{"compound": "Zr₃AlN₂", "space_group": "P6₃/mmc", "system": "C substitutional on N (C(N)), site fraction 1/12", "method": "hybrid DFT (HSE06)", "energy of substitution [eV]": 1.59}
{"compound": "tetragonal monostrontium ruthenate", "space_group": "I4/mcm", "system": "Zr substitutional on Sr (Zr(Sr)), site fraction 1/8", "method": "PET-OMat-S (machine-learned potential)", "energy of substitution [eV]": -0.89}
{"compound": "Sc₄TiIn₅(101) surface", "space_group": "P4/mmm", "system": "thickness t = 9.3 Å", "method": "DFT (r2SCAN)", "remark": "doubtful", "spin polarization near the Fermi level [%]": 35.84}
{"compound": "NiPt", "space_group": "P2/m", "system": "neutral Pt-on-Ni antisite (Pt(Ni)) (next to 6 Ni and 6 Pt), 36-atom simulation cell", "method": "DFT (r2SCAN)", "density of electronic states g(E) within roughly 0.4 eV on either side of the Fermi level [states/eV per atom]": 0.918, "spin polarization near the Fermi level [%]": -49.11, "total spin magnetic moment of the cell [μ_B]": 20.84, "highest spin moment of any atom [μ_B]": 0.987}